Simulation summary

1. Ca1 In3 (space group Fm-3m, no. 225): HSE (remark: doubtful: it includes the strain energy of another functional's geometry) ΔH<sub>f</sub> -0.23 eV atom⁻¹